First-principles data

According to harmonic transition-state theory on optB88-vdW//rev-vdW-DF2, CH3CH2CH2CH3* → CH3CH2CH2CH2* + H* on Si-terminated TiSi(210) (b < c < a) (remark: the same calculation in rev-vdW-DF2 missed its lab check on barriers) has a base-10 logarithm of the forward reaction rate constant in s⁻¹ at 200 °C of 1.5, a base-10 logarithm of the forward reaction rate constant in s⁻¹ at 300 °C of 3.3, a base-10 logarithm of the forward reaction rate constant in s⁻¹ at 400 °C of 4.7, a log10 kb (s⁻¹ per site, unit coverages) at 300 °C of 7.5 and a common logarithm of the reaction probability per molecule striking the surface from the gas at 300 °C of -7.9.

At the r2SCAN+rVV10 level, the band of the bend of NH bonded to two Hf and Mo (the higher in wavenumber of 2 such; one mode per cell) at the reacting site after the step N-H* + MoO2Cl2 → N-MoO2Cl* + HCl on aminated monoclinic HfO2(001) with 3.8 bridging NH2 and 3.8 bridging OH per nm² (1.1 nm² supercell) (remark: such values missed their lab check in r2SCAN+rVV10; the product may have lower forms) shows a harmonic wavenumber of 869 1/cm.